crystal, symmetry, method, volume [Å³/atom]
IrTe6Br3, R-3c, r²SCAN+rVV10, 31.0